r²SCAN+rVV10 gives CaMg2P2 (P-3m1, trigonal) a change of the mean refractive index with pressure of 2.41 10⁻³ per GPa, a largest stress-optic coefficient of 8.77 per TPa, a largest acousto-optic figure of merit for longitudinal sound of 1.29 10⁻¹⁵ s³/kg and a largest Brillouin figure n⁷p²/ρv of 158 10⁻⁹ m² s/kg.

r2SCAN meta-GGA predicts that (NH4)4NbW4O15 (P-4, tetragonal) has a least plasma energy over polarisations of 3.56 eV, a ratio of the second-greatest to the greatest of the three principal plasma energies of 0.78, a share of sunlight that a flat surface absorbs of 48 %, a transmittance of daylight through a film 10 nm thick of 96 %, a plasmonic quality −ε1/ε2 at 633 nm of 0.48 and a reflectance at 633 nm of 34 %.

Boltzmann equation in r²SCAN gives Mn2Ru(CN)6 (P-31m) (remark: without scattering by spins) a ratio of the best direction's lattice thermal conductivity to the worst's at 300 K by the Boltzmann equation in r2SCAN of 1.20, a lattice thermal conductivity in its worst direction at 300 K by the Boltzmann equation in r2SCAN of 2.61 W/(m K) and a mean lattice thermal conductivity in r2SCAN at 300 K of 2.8 W/(m K).

r2SCAN meta-GGA gives KInSb4 (Pnma) a formation energy of -0.32 eV/atom.

r2SCAN meta-GGA predicts that LiCuMn5Te8 (P3m1) has a shear modulus of 13 GPa and a Young's modulus of 35 GPa.

r²SCANh, of the electrons alone, at long wavelengths predicts that Bi2Ti3O9 (P3c1, trigonal) has a birefringence of 0.218 and a refractive index of 2.433.

r²SCAN+rVV10 predicts that a (20-1) slab of tantalum triselenide (TaSe3) (P2_1/m, monoclinic) has a work function of 5.32 eV.

HSE06 hybrid DFT predicts that RbAg2I3 (Pmn2_1, orthorhombic) has a calculated band gap of 2.86 eV.